Calculated properties

formula  space group  system  method  remark  surface energy σ [J/m^2]
AgBa2SbO6(100) slab  I4/m  8.4 Å film  MS0  doubtful: it includes the strain energy of another functional's geometry  0.98
Bi5InMg6(010) slab  P-1  6.5 Å film  HSE06 hybrid DFT  doubtful: it includes the strain energy of another functional's geometry  0.47
Pd4Ti(001) slab  I4/m  7.7 Å film  r²SCAN+SOC  -  1.78
Ni8N(111) slab  Fm-3m  4.1 Å film  optPBE-vdW  doubtful: it includes the strain energy of another functional's geometry  2.00
PtCoW2(100) slab  I4/mmm  5.6 Å film  BLYP  doubtful: it includes the strain energy of another functional's geometry  2.29
TlCrVI6  P312  (11-20) surface, 3.5 Å film  LDA+U+SOC  doubtful: it includes the strain energy of another functional's geometry  0.27
RbDyO2  R-3m  (11-20) surface, 6.9 Å film  PET-OMat-S (machine-learned potential)  -  0.82
AlPt2Mn(110) slab  P4/mmm  8.0 Å film  PBEsol+SOC  not the ground state  1.85
Cu2Mg5Ca(010) slab  Immm  12.3 Å film  HSE12s  doubtful: it includes the strain energy of another functional's geometry  0.78
HfTi3Cu2  P4mm  (110) surface, 8.4 Å film  vdW-DF3-opt1  doubtful: it includes the strain energy of another functional's geometry  2.19
SnPbMgSe3(11-20) slab  P3m1  4.1 Å film  HSE06 hybrid DFT  -  0.12
Ni4La2P3(100) slab  I-4m2  3.9 Å film  DFT (PBEsol)  -  1.62
Ni6Fe(11-20) slab  R-3  9.8 Å film  HSE06 hybrid DFT  doubtful: it includes the strain energy of another functional's geometry  1.97
CoMgO3(0001) slab  R-3  9.0 Å film  optPBE-vdW  doubtful: it includes the strain energy of another functional's geometry  1.07
Hf2TiN  Immm  (010) surface, 10.2 Å film  PET-MAD-S 1.6 (machine-learned potential)  -  2.09
AlTl2NaF6(110) slab  Fm-3m  5.9 Å film  PET-MAD-S 1.6 (machine-learned potential)  -  0.43